Formula & Symmetry & System & Functional & Remark & Result \\
\hline
a-InGaO (In:Ga = 1:5) & - & Ga atom (neighbours O at 1.88, 1.90, 1.98 and 2.01 Å; H at 1.67 Å; nearest metal Ga at 2.95 Å; 1.67 Å from the defect) at an O vacancy holding one H (charge -1; as H on metal; the missing O was bonded to 1 In and 3 Ga; nearest metals Ga at 1.5 Å, Ga at 2.1 Å, Ga at 2.1 Å, In at 2.3 Å and In at 3.5 Å) & LAK ΔSCF on r²SCAN geometries & not checked against measurements; a learned potential made the glass; metals trap two of the electrons, and in HSE06 such forms are almost never as stable as charge +1; without the cell's charged background, about 0.2 eV higher per unit of positive charge & core-level Ga 2p binding-energy shift (relative to its element's mean in the defect-free film) -0.37 eV \\
amorphous Ga-Zn oxide (Ga:Zn = 1:1) & - & Ga atom (with a share of the trapped electrons; neighbours O at 1.86, 1.87 and 1.88 Å; nearest metal Ga at 2.51 Å; 1.59 Å from the defect) at an O vacancy (charge 0; the missing O was bonded to 2 Ga and 2 Zn; nearest metals Ga at 1.4 Å, Ga at 1.6 Å, Zn at 2.3 Å, Zn at 2.8 Å and Zn at 2.9 Å) & HSE06 ΔSCF on r²SCAN geometries & not checked against measurements; a learned potential made the glass & core-level Ga 2p binding-energy shift (relative to its element's mean in the defect-free film) -0.46 eV \\
a-InGaO (In:Ga = 1:1) & - & Ga atom (neighbours O at 1.83, 1.87, 1.88, 1.98 and 2.22 Å; nearest metal Ga at 3.09 Å), non-defective cell, melt-quench realization 2 & LAK ΔSCF on r²SCAN geometries & not checked against measurements; a learned potential made the glass & core-level Ga 2p binding-energy shift (relative to its element's mean in the defect-free film) -0.13 eV \\
amorphous InGaZnO4 & - & Ga atom (with a share of the trapped electrons; neighbours O at 1.88, 1.91 and 2.15 Å; nearest metal Zn at 2.43 Å; 2.56 Å from the defect) at interstitial H (charge -1; as a hydroxyl; nearest metals In at 2.5 Å, Ga at 2.6 Å, Ga at 2.7 Å, In at 2.8 Å and Ga at 2.9 Å) & HSE06 ΔSCF on r²SCAN geometries & not checked against measurements; a learned potential made the glass; metals trap two of the electrons, and in HSE06 such forms are almost never as stable as charge +1; without the cell's charged background, about 0.2 eV higher per unit of positive charge & core-level Ga 2p binding-energy shift (relative to its element's mean in the defect-free film) -0.17 eV \\
Si & - & vacancy-Ga pair (V_Si–Ga_Si), charge +1, atom: Ga with 3 Si at 2.37 Å, part of the defect & PBEsol ΔSCF on r²SCAN geometries & such values missed their lab check, which had only other elements; one k-point can split like atoms by about 0.3 eV & core-level Ga 2p binding-energy shift (relative to Ga on Si's site at charge -1) 1.22 eV \\
pseudomorphic Al0.25Ga0.75N/GaN(0001) & - & Ga atom (bonded to 1 H at 1.84 Å and 4 N at 1.98 to 2.04 Å; bonded to the added H; 4.2 Å into the Al0.25Ga0.75N from the interface at the Ga face (0001) of GaN) (the lower in binding energy of 2 such) at interstitial H (charge -1; 4.8 Å into the Al0.25Ga0.75N from the interface at the Ga face (0001) of GaN) in a stack & PBEsol ΔSCF on HSE06 geometries & atoms' shifts narrowly missed their lab check; one small model of the interface; the alloy is an ordered stand-in; includes this model's interface dipole & core-level Ga 2p binding-energy shift (relative to the mean line inside the GaN without the defect) -0.56 eV; initial-state part of the Ga 2p shift (relative to the mean line inside the GaN without the defect) -0.62 eV; final-state (screening) part of the Ga 2p shift (relative to the mean line inside the GaN without the defect) 0.06 eV \\
amorphous Ga-Zn oxide (Ga:Zn = 5:1) & - & Ga atom (neighbours O at 1.83, 1.85, 1.88 and 2.03 Å; nearest metal Ga at 3.01 Å; 2.77 Å from the defect) at an O vacancy (charge +2; the missing O was bonded to 3 Ga and 1 Zn; nearest metals Ga at 2.1 Å, Ga at 2.3 Å, Ga at 2.8 Å, Zn at 2.9 Å and Ga at 3.1 Å) & HSE06 ΔSCF on r²SCAN geometries & not checked against measurements; a learned potential made the glass; includes a lasting rearrangement of the glass; without the cell's charged background, about 0.2 eV higher per unit of positive charge & core-level Ga 2p binding-energy shift (relative to its element's mean in the defect-free film) 0.96 eV \\
amorphous 1:1:2 indium-gallium-zinc oxide & - & metal with a share of the trapped electrons at an O vacancy (charge 0) & r²SCAN ΔSCF & not checked against measurements; a learned potential made the glass; some sites include a lasting rearrangement of the glass & core-level Ga 2p binding-energy shift (relative to its element's mean in the defect-free film, mean over 14 sites where that is Ga) -0.35 eV; core-level Ga 2p binding-energy shift (relative to its element's mean in the defect-free film, lowest of 14 sites where that is Ga) -0.78 eV; core-level Ga 2p binding-energy shift (relative to its element's mean in the defect-free film, highest of 14 sites where that is Ga) 0.11 eV; scatter (1σ) of the core-level Ga 2p binding-energy shift (over 14 sites where that is Ga) 0.25 eV \\
amorphous HfO2/amorphous InGa3Zn2O8 heterostructure & - & Ga atom (bonded to 5 O at 1.89 to 2.03 Å; 0.2 Å into the amorphous InGa3Zn2O8 from the interface) in a stack & HSE06 ΔSCF & atoms' shifts narrowly missed their lab check; one small model of the interface & core-level Ga 2p binding-energy shift (relative to the mean line inside the amorphous InGa3Zn2O8) -0.04 eV \\
amorphous 2:1:1 indium-gallium-zinc oxide & - & metal with a share of the trapped electrons at an O vacancy holding one H (charge -1; with two electrons trapped on metals) & LAK ΔSCF on r²SCAN geometries & not checked against measurements; a learned potential made the glass; without the cell's charged background, about 0.2 eV higher per unit of positive charge; some sites may ionize in a larger cell; some sites aren't minima in HSE06; some sites include a lasting rearrangement of the glass; most sites are probably less stable than at charge +1 & core-level Ga 2p binding-energy shift (relative to its element's mean in the defect-free film, mean over 7 sites where that is Ga) -0.57 eV; core-level Ga 2p binding-energy shift (relative to its element's mean in the defect-free film, lowest of 7 sites where that is Ga) -1.13 eV; core-level Ga 2p binding-energy shift (relative to its element's mean in the defect-free film, highest of 7 sites where that is Ga) 0.04 eV \\
amorphous 1:3:2 indium-gallium-zinc oxide & - & Ga atom (with a share of the trapped electrons; neighbours O at 1.85, 1.89 and 1.97 Å; nearest metal In at 2.64 Å; 1.71 Å from the defect) at an O vacancy (charge 0; the missing O was bonded to 3 In and 1 Ga; nearest metals Ga at 1.7 Å, In at 2.2 Å, In at 2.5 Å, In at 2.6 Å and Zn at 3.1 Å) & HSE06 ΔSCF on r²SCAN geometries & not checked against measurements; a learned potential made the glass & core-level Ga 2p binding-energy shift (relative to its element's mean in the defect-free film) -0.83 eV \\
zinc-blende GaP & F-43m & vacancy of Ga, charge -3, atom: Ga with 4 P at 2.31 to 2.39 Å, 3.8 Å from the defect & HSE06 ΔSCF on r²SCAN geometries & such values missed their lab check, which had only other elements & core-level Ga 2p binding-energy shift (relative to the perfect crystal) -1.03 eV \\
amorphous Al2O3 layer on beta-Ga2O3(-201) & - & Ga atom (bonded to 5 O at 1.88 to 2.08 Å; 0.4 Å into the β-Ga2O3 from the interface) in a stack & HSE06 ΔSCF & atoms' shifts narrowly missed their lab check; one small model of the interface; the glass has partly ordered & core-level Ga 2p binding-energy shift (relative to the mean line inside the β-Ga2O3) -0.01 eV \\
amorphous 5:1:6 indium-gallium-zinc oxide & - & Ga atom (neighbours O at 1.77, 1.82 and 1.83 Å; H at 1.67 Å; nearest metal Zn at 2.86 Å; 1.67 Å from the defect) at an O vacancy holding one H (charge -1; as H on metal; the missing O was bonded to 1 In, 1 Ga and 2 Zn; nearest metals Zn at 1.9 Å, Ga at 1.9 Å, In at 2.2 Å, Zn at 2.3 Å and Zn at 3.4 Å) & HSE06 ΔSCF on r²SCAN geometries & not checked against measurements; a learned potential made the glass; it may ionize in a larger cell; metals trap two of the electrons, and in HSE06 such forms are almost never as stable as charge +1; without the cell's charged background, about 0.2 eV higher per unit of positive charge & core-level Ga 2p binding-energy shift (relative to its element's mean in the defect-free film) -0.13 eV \\
a-GaZnO (Ga:Zn = 2:1) & - & Ga atom (neighbours O at 1.87, 1.90, 1.94 and 2.08 Å; H at 1.69 Å; nearest metal Ga at 2.85 Å; 1.69 Å from the defect) at interstitial H (charge -1; as H on metal; nearest metals Ga at 1.7 Å, Ga at 1.8 Å, Ga at 3.2 Å, Ga at 3.3 Å and Ga at 3.6 Å) & HSE06 ΔSCF on r²SCAN geometries & not checked against measurements; a learned potential made the glass; usually not the lowest form at this charge; includes a lasting rearrangement of the glass; without the cell's charged background, about 0.2 eV higher per unit of positive charge & core-level Ga 2p binding-energy shift (relative to its element's mean in the defect-free film) -0.26 eV \\
β-Ga2O3 & - & Al substituting for Ga, charge 0, on the Ga site with 6 O at 1.94 to 2.07 Å, atom: Ga with 6 O at 1.93 to 2.09 Å, 3.0 Å from the defect & PBEsol ΔSCF on r²SCAN geometries & such values missed their lab check, which had only other elements & core-level Ga 2p binding-energy shift (relative to the same site in the perfect crystal) 0.03 eV; core-level Ga 2p binding-energy shift (relative to the mean over Ga's sites in the perfect crystal) -0.04 eV \\
a-InGaO (In:Ga = 1:2) & - & Ga atom (neighbours O at 1.77, 1.78 and 1.82 Å; nearest metal Ga at 3.20 Å; 2.11 Å from the defect) at an O vacancy (charge +2; the missing O was bonded to 2 In and 1 Ga; nearest metals Ga at 2.1 Å, In at 2.4 Å, In at 2.7 Å, Ga at 3.0 Å and Ga at 3.4 Å) & r²SCAN ΔSCF & not checked against measurements; a learned potential made the glass; without the cell's charged background, about 0.2 eV higher per unit of positive charge & core-level Ga 2p binding-energy shift (relative to its element's mean in the defect-free film) 1.08 eV \\
Si3N4/Al0.25Ga0.75N (polar faces) & - & Ga atom (bonded to 4 N at 1.94 to 1.97 Å; 5.8 Å into the Al0.25Ga0.75N from the interface at the metal face (0001) of Al0.25Ga0.75N) in a stack & PBEsol ΔSCF on HSE06 geometries & atoms' shifts narrowly missed their lab check; one small model of the interface & core-level Ga 2p binding-energy shift (relative to the mean line inside the Al0.25Ga0.75N) 0.00 eV; initial-state part of the Ga 2p shift (relative to the mean line inside the Al0.25Ga0.75N) 0.00 eV; final-state (screening) part of the Ga 2p shift (relative to the mean line inside the Al0.25Ga0.75N) 0.00 eV \\
amorphous 4:2:3 indium-gallium-zinc oxide & - & Ga atom (with a share of the trapped electrons; neighbours O at 1.86, 1.89 and 1.90 Å; nearest metal In at 2.69 Å; 1.5 Å from the defect) at an O vacancy (charge 0; the missing O was bonded to 1 In, 1 Ga and 1 Zn; nearest metals Ga at 1.5 Å, In at 1.7 Å, Zn at 2.3 Å, In at 3.2 Å and Zn at 3.4 Å) & LAK ΔSCF on r²SCAN geometries & not checked against measurements; a learned potential made the glass & core-level Ga 2p binding-energy shift (relative to its element's mean in the defect-free film) -0.07 eV \\
a-GaZnO (Ga:Zn = 1:2) & - & Ga atom (neighbours O at 1.79, 1.84 and 1.86 Å; H at 1.65 Å; nearest metal Zn at 2.98 Å; 1.65 Å from the defect) at an O vacancy holding one H (charge +1; as H on metal; the missing O was bonded to 2 Ga and 1 Zn; nearest metals Ga at 1.8 Å, Zn at 1.9 Å, Zn at 2.5 Å, Ga at 3.2 Å and Zn at 3.6 Å) & LAK ΔSCF on r²SCAN geometries & not checked against measurements; a learned potential made the glass; includes a lasting rearrangement of the glass; without the cell's charged background, about 0.2 eV higher per unit of positive charge & core-level Ga 2p binding-energy shift (relative to its element's mean in the defect-free film) -0.07 eV \\
diamond-cubic Ge & Fd-3m & As on Ge's site next to Ga on Ge's site, at the measured lattice, charge 0, atom: Ga with 3 Ge at 2.42 Å and 1 As at 2.50 Å, part of the defect & r²SCAN ΔSCF & such values missed their lab check, which had only other elements; one k-point can split like atoms by about 0.3 eV & core-level Ga 2p binding-energy shift (relative to Ga on Ge's site at charge -1) 0.53 eV; initial-state part of the Ga 2p shift (relative to Ga on Ge's site at charge -1) 0.47 eV; final-state (screening) part of the Ga 2p shift (relative to Ga on Ge's site at charge -1) 0.06 eV \\
amorphous 1:3:6 indium-gallium-zinc oxide & - & Ga atom (with a share of the trapped electrons; neighbours O at 1.89, 1.95 and 2.02 Å; nearest metal Zn at 2.52 Å; 1.55 Å from the defect) at an O vacancy (charge 0; the missing O was bonded to 1 Ga and 3 Zn; nearest metals Zn at 1.5 Å, Ga at 1.5 Å, Zn at 2.0 Å, Zn at 2.3 Å and Zn at 3.4 Å) & LAK ΔSCF on r²SCAN geometries & not checked against measurements; a learned potential made the glass & core-level Ga 2p binding-energy shift (relative to its element's mean in the defect-free film) -0.16 eV \\
amorphous 5:1:3 indium-gallium-zinc oxide & - & Ga atom (neighbours O at 1.84, 1.90, 1.90, 2.03 and 2.06 Å; nearest metal In at 3.00 Å), non-defective cell, melt-quench realization 3 & HSE06 ΔSCF on r²SCAN geometries & not checked against measurements; a learned potential made the glass & core-level Ga 2p binding-energy shift (relative to its element's mean in the defect-free film) 0.22 eV \\
a-InGaO (In:Ga = 2:1) & - & Ga atom (with a share of the trapped electrons; neighbours O at 1.86, 1.89 and 1.90 Å; nearest metal In at 2.64 Å; 2.92 Å from the defect) at an O vacancy holding one H (charge -1; as H on metal; the missing O was bonded to 2 In and 1 Ga; nearest metals In at 1.8 Å, In at 2.2 Å, Ga at 2.9 Å, Ga at 3.2 Å and Ga at 3.2 Å) & LAK ΔSCF on r²SCAN geometries & not checked against measurements; a learned potential made the glass; it may ionize in a larger cell; metals trap two of the electrons, and in HSE06 such forms are almost never as stable as charge +1; without the cell's charged background, about 0.2 eV higher per unit of positive charge & core-level Ga 2p binding-energy shift (relative to its element's mean in the defect-free film) -0.76 eV \\
wurtzite ZnO & P63mc & Ga on Zn's site next to Mg on Zn's site, charge +1, atom: Ga with 4 O at 1.87 to 1.88 Å, part of the defect & PBEsol ΔSCF on r²SCAN geometries & such values missed their lab check, which had only other elements & core-level Ga 2p binding-energy shift (relative to Ga on Zn's site at charge +1) 0.01 eV \\
GaN & - & N-P pair (N_i–P_N), charge -1, atom: Ga with 3 N at 1.93 to 1.96 Å and 1 P at 2.14 Å, 2.1 Å from the defect & r²SCAN ΔSCF & such values missed their lab check, which had only other elements & core-level Ga 2p binding-energy shift (relative to the perfect crystal) -0.75 eV; initial-state part of the Ga 2p shift (relative to the perfect crystal) -0.41 eV; final-state (screening) part of the Ga 2p shift (relative to the perfect crystal) -0.34 eV \\
bixbyite In2O3 & Ia-3, no. 206 & N-Ga pair (N_O–Ga_In), charge -1, on the In site with 6 O at 2.18 Å, atom: Ga with 1 N at 1.98 Å and 5 O at 2.09 to 2.11 Å, part of the defect & PBEsol ΔSCF on r²SCAN geometries & such values missed their lab check, which had only other elements & core-level Ga 2p binding-energy shift (relative to Ga on In's site at charge 0) -0.63 eV \\
Si3N4/GaN (polar faces) & - & Ga atom (bonded to 3 N at 1.90 to 1.93 Å; 1.9 Å from the defect's centre; 0.8 Å into the GaN from the interface at the Ga face (0001) of GaN) at an N vacancy (charge +1; 1.4 Å into the GaN from the interface at the Ga face (0001) of GaN) in a stack & r²SCAN ΔSCF on HSE06 geometries & atoms' shifts narrowly missed their lab check; one small model of the interface & core-level Ga 2p binding-energy shift (relative to the mean line inside the GaN without the defect) 0.54 eV \\
GaAs & - & Hf substituting for Ga, charge +1, atom: Ga with 4 As at 2.44 to 2.48 Å, 4.1 Å from the defect & PBEsol ΔSCF on r²SCAN geometries & such values missed their lab check, which had only other elements; one k-point can split like atoms by about 0.3 eV & core-level Ga 2p binding-energy shift (relative to the perfect crystal) 0.25 eV \\
amorphous 2:1:3 indium-gallium-zinc oxide & - & Ga atom (neighbours O at 1.84, 1.85 and 1.86 Å; H at 1.61 Å; nearest metal In at 3.03 Å; 1.61 Å from the defect) at an O vacancy holding two H (charge 0; as two H on metals; the missing O was bonded to 1 In, 1 Ga and 2 Zn; nearest metals Ga at 1.9 Å, Zn at 2.1 Å, Zn at 2.1 Å, In at 2.4 Å and Zn at 3.3 Å) & HSE06 ΔSCF on r²SCAN geometries & not checked against measurements; a learned potential made the glass & core-level Ga 2p binding-energy shift (relative to its element's mean in the defect-free film) 0.09 eV \\
Al2O3 on cation-terminated In0.5Ga0.5As(001) & - & Ga atom (bonded to 3 As at 2.38 to 2.44 Å; 3.2 Å from the defect's centre; 3.9 Å into the In0.5Ga0.5As from the interface) at an As vacancy (charge +1; 1.9 Å into the In0.5Ga0.5As from the interface) in a stack & HSE06 ΔSCF & atoms' shifts narrowly missed their lab check; one small model of the interface; the alloy is an ordered stand-in & core-level Ga 2p binding-energy shift (relative to the mean line inside the In0.5Ga0.5As without the defect) 0.48 eV \\
amorphous 2:2:1 indium-gallium-zinc oxide & - & Ga atom (neighbours O at 1.88, 1.92, 1.92, 1.96 and 1.98 Å; nearest metal Zn at 3.15 Å), non-defective cell, melt-quench realization 3 & LAK ΔSCF on r²SCAN geometries & not checked against measurements; a learned potential made the glass & core-level Ga 2p binding-energy shift (relative to its element's mean in the defect-free film) -0.11 eV \\